DFT results

orthorhombic SnClBr (Pnma, #62), neutral Br antisite on the Cl site (BrCl), 24-atom cell, μ_i = μ_i(pure element) by DFT-LDA => E_f 0.29 eV
hexagonal ordered Ba0.5Sr0.5Au2 (P6/mmm, #191) by PET-OMat-S (machine-learned potential) (remark: without LO-TO splitting) => top zone-centre optical mode 117 1/cm
AsNbO4 (Pc), Cl substituting for O (site 3 of 4), 1 in 16 by DFT (r2SCAN) => M_tot per cell 1 μ_B, largest local magnetic moment (spin contribution) 0.448 μ_B
BaSr3Sn2Te6 (P1) by PET-MAD-S 1.6 (machine-learned potential) => mean atomic volume 37.2 A^3/atom
AuSnSbTe3 (P21/m), (010) surface, 8.6 Å film by DFT (PBEsol) => surface energy per unit area 0.29 J m⁻²
CaPS3 (R-3), sheet, 4 layers by HISS => computed lowest direct bandgap 4.431 eV, harmonic mean of the directional hole effective masses 2.301 mₑ
hexagonal Ti2Sn intermetallic (P6_3/mmc, #194), (10-10) surface, film thickness 16.3 Å by DFT (r2SCAN) => computed bandgap 0.00 eV
trigonal Hf3Ti2VN6 (hafnium titanium vanadium nitride) (P3m1, #156), neutral vacancy on the Ti sublattice (v(Ti)) (site 2 of 2), 48-atom host supercell by DFT (r2SCAN) (remark: doubtful: the cells may differ in a second way, such as a distortion that only some of them made, so their differences needn't come from the stated change) => near-Fermi-level density of states (DOS, window half-width ≈ 0.4 eV) 0.363 states/eV per atom